{"formula": "beryllium mercury selenide (Be2HgSe3)", "sg": "Cc, monoclinic", "xc": "DFT (r2SCAN)", "electron effective mass [m_e]": 0.21}